DFT results

With r2SCAN, we obtain for an O atom (bonded to 2 Ga and 1 Zn; 3.94 Å from the defect) at an O vacancy (charge +2; the missing O was bonded to 1 Ga and 3 Zn; nearest metals Zn at 2.3 Å, Zn at 2.8 Å, Zn at 3.3 Å, Zn at 3.3 Å and Zn at 3.6 Å) in amorphous Ga-Zn oxide (Ga:Zn = 1:2) (remark: not checked against measurements; a learned potential made the glass; includes a lasting rearrangement of the glass; without the cell's charged background, about 0.2 eV higher per unit of positive charge; with the core hole its sign may differ) an initial-state O 1s binding-energy shift (relative to its element's mean in the defect-free film) of 0.13 eV and an initial-state O 1s binding-energy shift (relative to the same atom without the defect) of -0.12 eV. Calculations on an O atom (bonded to 4 In; to 3 In without the defect; 3.73 Å from the defect) at an O vacancy (charge +2; the missing O was bonded to 3 In; nearest metals In at 2.1 Å, In at 2.1 Å, In at 2.7 Å, Zn at 3.0 Å and In at 3.8 Å) in amorphous InZnO_x (In/Zn = 5/1) with r2SCAN (remark: not checked against measurements; a learned potential made the glass; without the cell's charged background, about 0.2 eV higher per unit of positive charge; with the core hole its sign may differ) yield an initial-state O 1s binding-energy shift (relative to its element's mean in the defect-free film) of 0.09 eV and an initial-state O 1s binding-energy shift (relative to the same atom without the defect) of 0.43 eV. With r2SCAN, we obtain for an O atom (of a hydroxyl; neighbours Zn at 1.98 Å (which has 4 O), Zn at 2.10 Å (3 O), In at 2.54 Å (6 O); H at 0.966 Å; 0.97 Å from the defect) at interstitial H (charge -1; as a hydroxyl; nearest metals Zn at 2.6 Å, Zn at 2.7 Å, In at 3.0 Å, Ga at 3.5 Å and In at 3.8 Å) in amorphous InGaZnO4 with a low mass density of 4.75 g cm⁻³ (remark: not checked against measurements; a learned potential made the glass; the structure isn't a minimum in HSE06; metals trap two of the electrons, and in HSE06 such forms are almost never as stable as charge +1; includes a lasting rearrangement of the glass; without the cell's charged background, about 0.2 eV higher per unit of positive charge; with the core hole its sign may differ) an initial-state O 1s binding-energy shift (relative to its element's mean in the defect-free film) of 0.65 eV and an initial-state O 1s binding-energy shift (relative to the same atom without the defect) of 0.75 eV. Calculations on an O atom (neighbours Ga at 1.80 Å (which has 4 O), Ga at 1.84 Å (4 O), Zn at 1.96 Å (4 O)) in amorphous Ga-Zn oxide (Ga:Zn = 1:1) (defect-free, quenched sample 5) with r2SCAN (remark: not checked against measurements; a learned potential made the glass) yield an initial-state O 1s binding-energy shift (relative to its element's mean in the defect-free film) of -0.23 eV. Calculations on an O atom (bonded to 2 In and 2 Zn; 2.65 Å from the defect) at an O vacancy holding one H (charge +1; as H on metal; the missing O was bonded to 1 In and 3 Zn; nearest metals Zn at 1.7 Å, Zn at 2.2 Å, In at 2.2 Å, Zn at 2.5 Å and Zn at 3.2 Å) in amorphous InZnO_x (In/Zn = 1/3) with r2SCAN (remark: not checked against measurements; a learned potential made the glass; without the cell's charged background, about 0.2 eV higher per unit of positive charge; with the core hole its sign may differ) yield an initial-state O 1s binding-energy shift (relative to its element's mean in the defect-free film) of 0.59 eV and an initial-state O 1s binding-energy shift (relative to the same atom without the defect) of 0.42 eV. Calculations on an O atom (bonded to 3 Ga; to 2 Ga without the defect; 3.47 Å from the defect) at an O vacancy (charge 0; the missing O was bonded to 3 Ga; nearest metals Ga at 1.4 Å, Ga at 1.7 Å, Ga at 2.0 Å, Ga at 3.3 Å and Ga at 3.7 Å) in non-crystalline In–Ga–Zn oxide with [In]:[Ga]:[Zn] = 1:4:1 with r2SCAN (remark: not checked against measurements; a learned potential made the glass; includes a lasting rearrangement of the glass; with the core hole its sign may differ) yield an initial-state O 1s binding-energy shift (relative to its element's mean in the defect-free film) of 0.72 eV and an initial-state O 1s binding-energy shift (relative to the same atom without the defect) of 0.85 eV. With r2SCAN, we obtain for an O atom (neighbours In at 2.12 Å (which has 6 O), In at 2.12 Å (3 O), In at 2.13 Å (5 O), In at 2.42 Å (6 O); 2.65 Å from the defect) at an O vacancy holding two H (charge 0; as two H on metals; the missing O was bonded to 4 In; nearest metals In at 1.7 Å, In at 2.4 Å, In at 2.4 Å, In at 2.8 Å and Zn at 3.7 Å) in amorphous InZnO_x (In/Zn = 2/1) (remark: not checked against measurements; a learned potential made the glass; includes a lasting rearrangement of the glass; with the core hole its sign may differ) an initial-state O 1s binding-energy shift (relative to its element's mean in the defect-free film) of 0.17 eV and an initial-state O 1s binding-energy shift (relative to the same atom without the defect) of 0.56 eV. Calculations on an O atom (bonded to 3 In; 3.92 Å from the defect) at an O vacancy holding one H (charge +1; as H on metal; the missing O was bonded to 2 In and 1 Ga; nearest metals Ga at 1.9 Å, In at 2.3 Å, In at 2.6 Å, In at 3.2 Å and In at 3.4 Å) in amorphous InGaO_x (In/Ga = 2/1) with r2SCAN (remark: not checked against measurements; a learned potential made the glass; without the cell's charged background, about 0.2 eV higher per unit of positive charge; with the core hole its sign may differ) yield an initial-state O 1s binding-energy shift (relative to its element's mean in the defect-free film) of -0.45 eV and an initial-state O 1s binding-energy shift (relative to the same atom without the defect) of 0.26 eV. With r2SCAN, we obtain for an O atom (bonded to 3 In; 1.79 Å from the defect) at an O vacancy (charge +2; the missing O was bonded to 4 In; nearest metals In at 2.2 Å, In at 2.4 Å, In at 2.5 Å, In at 2.5 Å and In at 3.0 Å) in amorphous In-Ga-Zn oxide (In:Ga:Zn = 3:2:1) (remark: not checked against measurements; a learned potential made the glass; without the cell's charged background, about 0.2 eV higher per unit of positive charge; with the core hole its sign may differ) an initial-state O 1s binding-energy shift (relative to its element's mean in the defect-free film) of 0.17 eV and an initial-state O 1s binding-energy shift (relative to the same atom without the defect) of 0.20 eV. Calculations on an O atom (bonded to 1 Ga and 3 Zn; 3.91 Å from the defect) at interstitial H (charge +1; as a hydroxyl; nearest metals Zn at 2.3 Å, Ga at 2.4 Å, Zn at 2.5 Å, Ga at 2.7 Å and Ga at 3.2 Å) in amorphous GaZnO_x (Ga/Zn = 2/1) with r2SCAN (remark: not checked against measurements; a learned potential made the glass; includes a lasting rearrangement of the glass; without the cell's charged background, about 0.2 eV higher per unit of positive charge; with the core hole its sign may differ) yield an initial-state O 1s binding-energy shift (relative to its element's mean in the defect-free film) of 0.89 eV and an initial-state O 1s binding-energy shift (relative to the same atom without the defect) of 0.16 eV. With r2SCAN, we obtain for an O atom (bonded to 1 Ga and 3 Zn; 2.85 Å from the defect) at interstitial H (charge +1; as a hydroxyl; nearest metals Zn at 2.3 Å, Ga at 2.5 Å, Ga at 2.6 Å, In at 2.6 Å and In at 2.9 Å) in non-crystalline In–Ga–Zn oxide with [In]:[Ga]:[Zn] = 2:1:3 (remark: not checked against measurements; a learned potential made the glass; without the cell's charged background, about 0.2 eV higher per unit of positive charge; with the core hole its sign may differ) an initial-state O 1s binding-energy shift (relative to its element's mean in the defect-free film) of 0.70 eV and an initial-state O 1s binding-energy shift (relative to the same atom without the defect) of 0.05 eV. With r2SCAN, we obtain for an O atom (bonded to 2 Ga and 2 Zn; 3.95 Å from the defect) at an O vacancy holding two H (charge +2; as one H on metal and a hydroxyl; the missing O was bonded to 2 In and 2 Ga; nearest metals Ga at 1.9 Å, Ga at 2.4 Å, In at 2.5 Å, In at 3.0 Å and In at 3.4 Å) in non-crystalline In–Ga–Zn oxide with [In]:[Ga]:[Zn] = 2:3:1 (remark: not checked against measurements; a learned potential made the glass; without the cell's charged background, about 0.2 eV higher per unit of positive charge; with the core hole its sign may differ) an initial-state O 1s binding-energy shift (relative to its element's mean in the defect-free film) of 0.74 eV and an initial-state O 1s binding-energy shift (relative to the same atom without the defect) of 0.10 eV. Calculations on an O atom (bonded to 3 Ga; 2.61 Å from the defect) at an O vacancy holding one H (charge +1; as H on metal; the missing O was bonded to 3 Ga; nearest metals Ga at 1.8 Å, Ga at 1.9 Å, Ga at 2.2 Å, Ga at 3.6 Å and Ga at 3.8 Å) in amorphous InGaO_x (In/Ga = 1/5) with r2SCAN (remark: not checked against measurements; a learned potential made the glass; without the cell's charged background, about 0.2 eV higher per unit of positive charge; with the core hole its sign may differ) yield an initial-state O 1s binding-energy shift (relative to its element's mean in the defect-free film) of 0.62 eV and an initial-state O 1s binding-energy shift (relative to the same atom without the defect) of -0.04 eV. Calculations on an O atom (bonded to 2 In and 2 Ga; 3.83 Å from the defect) at an O vacancy (charge 0; the missing O was bonded to 3 In and 1 Ga; nearest metals Ga at 1.8 Å, In at 2.0 Å, In at 2.0 Å, In at 2.8 Å and In at 3.6 Å) in amorphous InGaO_x (In/Ga = 1/2) with r2SCAN (remark: not checked against measurements; a learned potential made the glass; with the core hole its sign may differ) yield an initial-state O 1s binding-energy shift (relative to its element's mean in the defect-free film) of 0.30 eV and an initial-state O 1s binding-energy shift (relative to the same atom without the defect) of -0.18 eV. Calculations on an O atom (bonded to 4 Zn; 2.59 Å from the defect) at an O vacancy holding one H (charge -1; as H on metal; the missing O was bonded to 4 Zn; nearest metals Zn at 1.7 Å, Zn at 1.8 Å, Zn at 1.9 Å, Zn at 2.1 Å and Zn at 3.2 Å) in amorphous In-Zn oxide (In:Zn = 1:5) with r2SCAN (remark: not checked against measurements; a learned potential made the glass; it may ionize in a larger cell; metals trap two of the electrons, and in HSE06 such forms are almost never as stable as charge +1; without the cell's charged background, about 0.2 eV higher per unit of positive charge; with the core hole its sign may differ) yield an initial-state O 1s binding-energy shift (relative to its element's mean in the defect-free film) of 0.10 eV and an initial-state O 1s binding-energy shift (relative to the same atom without the defect) of -0.16 eV. With r2SCAN, we obtain for an O atom (bonded to 2 Ga and 1 Zn; 3.72 Å from the defect) at interstitial H (charge +1; as a hydroxyl; nearest metals Ga at 2.4 Å, Zn at 2.6 Å, In at 3.0 Å, Ga at 3.1 Å and Zn at 3.3 Å) in non-crystalline In–Ga–Zn oxide with [In]:[Ga]:[Zn] = 1:3:2 (remark: not checked against measurements; a learned potential made the glass; without the cell's charged background, about 0.2 eV higher per unit of positive charge; with the core hole its sign may differ) an initial-state O 1s binding-energy shift (relative to its element's mean in the defect-free film) of 0.32 eV and an initial-state O 1s binding-energy shift (relative to the same atom without the defect) of 0.10 eV. With r2SCAN, we obtain for an O atom (bonded to 3 In and 1 Ga; 3.66 Å from the defect) at an O vacancy (charge +2; the missing O was bonded to 2 In and 2 Ga; nearest metals Ga at 2.0 Å, Ga at 2.1 Å, In at 2.6 Å, In at 2.7 Å and In at 3.6 Å) in amorphous InGaO_x (In/Ga = 3/1) (remark: not checked against measurements; a learned potential made the glass; without the cell's charged background, about 0.2 eV higher per unit of positive charge; with the core hole its sign may differ) an initial-state O 1s binding-energy shift (relative to its element's mean in the defect-free film) of -0.04 eV and an initial-state O 1s binding-energy shift (relative to the same atom without the defect) of 0.03 eV. With r2SCAN, we obtain for an O atom (bonded to 4 In; 2.78 Å from the defect) at an O vacancy holding one H (charge -1; as H on metal; the missing O was bonded to 4 In; nearest metals In at 1.9 Å, In at 2.2 Å, In at 2.4 Å, In at 2.4 Å and In at 3.4 Å) in amorphous In2O3 (remark: not checked against measurements; a learned potential made the glass; it may ionize in a larger cell; metals trap two of the electrons, and in HSE06 such forms are almost never as stable as charge +1; includes a lasting rearrangement of the glass; without the cell's charged background, about 0.2 eV higher per unit of positive charge; with the core hole its sign may differ) an initial-state O 1s binding-energy shift (relative to its element's mean in the defect-free film) of 0.00 eV and an initial-state O 1s binding-energy shift (relative to the same atom without the defect) of 0.04 eV. With r2SCAN, we obtain for an O atom (bonded to 3 Ga; 1.85 Å from the defect) at an O vacancy (charge +2; the missing O was bonded to 3 Ga; nearest metals Ga at 1.6 Å, Ga at 2.5 Å, Ga at 2.7 Å, Ga at 3.2 Å and Ga at 3.3 Å) in amorphous Ga2O3 (a-Ga2O3) (remark: not checked against measurements; a learned potential made the glass; without the cell's charged background, about 0.2 eV higher per unit of positive charge; with the core hole its sign may differ) an initial-state O 1s binding-energy shift (relative to its element's mean in the defect-free film) of 0.80 eV and an initial-state O 1s binding-energy shift (relative to the same atom without the defect) of 0.67 eV. With r2SCAN, we obtain for an O atom (bonded to 2 Ga and 1 Zn; 3.79 Å from the defect) at an O vacancy with one H 2.4 Å away (charge -1; as H on metal; the missing O was bonded to 3 Ga; the metals nearest to the vacant site are Ga at 1.5 Å, Ga at 1.7 Å, Ga at 2.1 Å, Ga at 3.1 Å and Zn at 3.4 Å) in amorphous GaZnO_x (Ga/Zn = 5/1) (remark: not checked against measurements; a learned potential made the glass; metals trap two of the electrons; without the cell's charged background, about 0.2 eV higher per unit of positive charge; with the core hole its sign may differ) an initial-state O 1s binding-energy shift (relative to its element's mean in the defect-free film) of -0.37 eV and an initial-state O 1s binding-energy shift (relative to the same atom without the defect) of -0.01 eV. Calculations on an O atom (bonded to 2 Ga and 1 Zn; 3.04 Å from the defect) at an O vacancy with one H 3.4 Å away (charge -1; as H on metal; the missing O was bonded to 1 Ga and 2 Zn; the metals nearest to the vacant site are Zn at 1.6 Å, Zn at 1.7 Å, Zn at 2.1 Å, Zn at 2.2 Å and Zn at 3.3 Å) in non-crystalline In–Ga–Zn oxide with [In]:[Ga]:[Zn] = 1:1:4 with r2SCAN (remark: not checked against measurements; a learned potential made the glass; it may ionize in a larger cell; metals trap two of the electrons, and in HSE06 such forms are almost never as stable as charge +1; includes a lasting rearrangement of the glass; without the cell's charged background, about 0.2 eV higher per unit of positive charge; with the core hole its sign may differ) yield an initial-state O 1s binding-energy shift (relative to its element's mean in the defect-free film) of 0.13 eV and an initial-state O 1s binding-energy shift (relative to the same atom without the defect) of -0.01 eV. Calculations on an O atom (bonded to 4 Zn; 3.55 Å from the defect) at an O vacancy (charge 0; the missing O was bonded to 4 Zn; nearest metals Zn at 1.5 Å, Zn at 1.7 Å, Zn at 2.4 Å, Zn at 2.9 Å and Zn at 3.0 Å) in amorphous GaZnO_x (Ga/Zn = 1/5) with r2SCAN (remark: not checked against measurements; a learned potential made the glass; includes a lasting rearrangement of the glass; with the core hole its sign may differ) yield an initial-state O 1s binding-energy shift (relative to its element's mean in the defect-free film) of -0.10 eV and an initial-state O 1s binding-energy shift (relative to the same atom without the defect) of -0.01 eV. With r2SCAN, we obtain for an O atom (bonded to 2 In, 1 Ga and 1 Zn; 3.54 Å from the defect) at interstitial H (charge -1; as H on metal; nearest metals Ga at 1.6 Å, Ga at 2.7 Å, Zn at 2.7 Å, Zn at 3.0 Å and Zn at 3.3 Å) in amorphous In-Ga-Zn oxide (In:Ga:Zn = 1:2:1) (remark: not checked against measurements; a learned potential made the glass; usually not the lowest form at this charge; without the cell's charged background, about 0.2 eV higher per unit of positive charge; with the core hole its sign may differ) an initial-state O 1s binding-energy shift (relative to its element's mean in the defect-free film) of -0.23 eV and an initial-state O 1s binding-energy shift (relative to the same atom without the defect) of -0.10 eV. Calculations on an O atom (bonded to 3 In; 2.88 Å from the defect) at interstitial H (charge +1; as a hydroxyl; nearest metals In at 2.5 Å, Zn at 2.5 Å, In at 2.6 Å, In at 2.8 Å and In at 3.0 Å) in non-crystalline In–Ga–Zn oxide with [In]:[Ga]:[Zn] = 4:1:1 with r2SCAN (remark: not checked against measurements; a learned potential made the glass; without the cell's charged background, about 0.2 eV higher per unit of positive charge; with the core hole its sign may differ) yield an initial-state O 1s binding-energy shift (relative to its element's mean in the defect-free film) of -0.14 eV and an initial-state O 1s binding-energy shift (relative to the same atom without the defect) of 0.07 eV.